DFT results

crystal, symmetry, case, theory, result
chalcopyrite AgInSe2, -, "(110) face, 8.6 Å film", r²SCAN, average nearest-neighbor distance ⟨dNN⟩ 2.565 Å; geometric slab thickness excluding atomic radii 7.502 Å; minimum interatomic distance 2.496 Å
Mg-Al compound MgAl2, "P-3m1, trigonal", "(11-20) face, 5.9 Å film", LDA, average nearest-neighbor distance ⟨dNN⟩ 2.823 Å; geometric slab thickness excluding atomic radii 4.708 Å; minimum interatomic distance 2.745 Å
NiGe (nickel germanide), "R-3m, rhombohedral", "(11-20) face, 8.4 Å film", GGA-PBEsol, average nearest-neighbor distance ⟨dNN⟩ 2.392 Å; geometric slab thickness excluding atomic radii 7.139 Å; minimum interatomic distance 2.272 Å
BiSbSTe2, "C2/m, monoclinic", "(010) face, 6.3 Å film", GGA-PBE, average nearest-neighbor distance ⟨dNN⟩ 2.708 Å; geometric slab thickness excluding atomic radii 4.434 Å; minimum interatomic distance 2.483 Å
HfTi2N3 (hafnium titanium nitride), "P-3m1, trigonal", "(10-10) face, 5.3 Å film", GGA-PBEsol, average nearest-neighbor distance ⟨dNN⟩ 1.946 Å; geometric slab thickness excluding atomic radii 4.144 Å; minimum interatomic distance 1.906 Å
Sc2InN3 (scandium indium nitride), "Immm, orthorhombic", "(001) face, 4.8 Å film", GGA-PBEsol, average nearest-neighbor distance ⟨dNN⟩ 2.230 Å; geometric slab thickness excluding atomic radii 3.241 Å; minimum interatomic distance 2.187 Å
ordered InTe0.5S0.5, "Pmn21, orthorhombic", "(100) face, 8.4 Å film", GGA-PBEsol, average nearest-neighbor distance ⟨dNN⟩ 2.655 Å; geometric slab thickness excluding atomic radii 7.939 Å; minimum interatomic distance 2.492 Å
Nb-V compound Nb5V2, "C2/m, monoclinic", "(100) face, 9.3 Å film", GGA-PBEsol, average nearest-neighbor distance ⟨dNN⟩ 2.545 Å; geometric slab thickness excluding atomic radii 7.959 Å; minimum interatomic distance 2.369 Å
In5NP2As2, "R3m, rhombohedral", "(11-20) face, 8.3 Å film", GGA-PBE, average nearest-neighbor distance ⟨dNN⟩ 2.462 Å; geometric slab thickness excluding atomic radii 7.310 Å; minimum interatomic distance 2.106 Å
NbP (niobium phosphide), "I41md, tetragonal", "(110) face, 8.2 Å film", LDA, average nearest-neighbor distance ⟨dNN⟩ 2.445 Å; geometric slab thickness excluding atomic radii 7.090 Å; minimum interatomic distance 2.365 Å
Al-Cu compound Al2Cu, -, "film, in (100) orientation,, about 13 Å thick, with Ru for the outermost Cu", GGA-PBE, average nearest-neighbor distance ⟨dNN⟩ 2.585 Å; thickness d from the bottommost to the topmost atom 11.48 Å; dNN between a substituted site and the rest of the film 2.534 Å
ordered Al0.5Ga0.5As, "P3m1, trigonal", "(11-20) face, 16.0 Å film", GGA-PBEsol, average nearest-neighbor distance ⟨dNN⟩ 2.445 Å; geometric slab thickness excluding atomic radii 14.47 Å; minimum interatomic distance 2.408 Å
ordered Sb2Te1.5Se1.5, "Cm, monoclinic", "(010) face, 4.1 Å film", LDA, average nearest-neighbor distance ⟨dNN⟩ 2.631 Å; geometric slab thickness excluding atomic radii 3.779 Å; minimum interatomic distance 2.525 Å
anti-CdI2-type Ta2C, -, "(10-10) face, 5.4 Å film", GGA-PBEsol, average nearest-neighbor distance ⟨dNN⟩ 2.113 Å; geometric slab thickness excluding atomic radii 3.966 Å; minimum interatomic distance 2.083 Å
LiC (lithium carbide), "Immm, orthorhombic", "(010) face, 9.6 Å film", GGA-PBEsol, average nearest-neighbor distance ⟨dNN⟩ 1.708 Å; geometric slab thickness excluding atomic radii 8.220 Å; minimum interatomic distance 1.259 Å
MoGe2 (molybdenum germanide), -, "film, in (001) orientation,, about 12 Å thick, with Si for the outermost Ge", GGA-PBE, average nearest-neighbor distance ⟨dNN⟩ 2.608 Å; thickness d from the bottommost to the topmost atom 10.61 Å; dNN between a substituted site and the rest of the film 2.527 Å